* Sn4C3Ge (11-20) surface (R3m, rhombohedral), 3.8 Å thick film: PET-MAD-S 1.6 (machine-learned potential) surface energy 0.88 J/m2
* WMoN (tungsten molybdenum nitride) (Imma, orthorhombic), (110)-oriented surface, 7.4 Å thick film: revPBE (remark: doubtful: it includes the strain energy of another functional's geometry) surface energy 2.45 J/m2
* MgCdZn4O6 (magnesium cadmium zinc oxide) (Cm, monoclinic), (010)-oriented surface, 10.0 Å thick film: vdW-DF-cx (remark: doubtful: it includes the strain energy of another functional's geometry) surface energy 1.27 J/m2
* ordered RuGe0.5Si0.5 (001) surface (P2_1, monoclinic), 9.5 Å thick film: PBE (remark: doubtful: it includes the strain energy of another functional's geometry) surface energy 2.06 J/m2